At the PBEsol, with HSE06's band energies level, Ga3AlP4 (I-42m) (carriers: electrons) shows an electron mobility along the highest-mobility axis (full matrix elements) of 300 cm2/V·s, an electron mobility perpendicular to the c axis in a tetragonal, trigonal or hexagonal crystal of 250 cm2/V·s, a mobility of electrons along the unique axis c of a uniaxial crystal of 300 cm2/V·s, an electron mobility weighted by the density-of-states effective mass to the power 3/2 of 400 cm2/V·s, a momentum relaxation time τm of electrons of 61 fs and a thermopower magnitude at an electron density of 10¹⁸ cm⁻³ from the same model of 470 μV K⁻¹.